Computed values

1. Sb2Si2O7 (Fdd2): G0W0 with spin-orbit coupling computed E_gap 6.84 eV